Calculated properties

PBEsol+SOC run on DyNiIn2 (010) surface (Cmcm, No. 63), 10.2 Å thin film finished: calculated electronic band gap = 0.00 eV